{"formula": "tetragonal SnZn4Rh6Na", "sg": "I4/mmm, tetragonal", "xc": "r2SCAN meta-GGA", "E_compound − E_competing phases [meV/atom]": 71, "total density of states (TDOS) at EF [per eV per atom]": 0.45}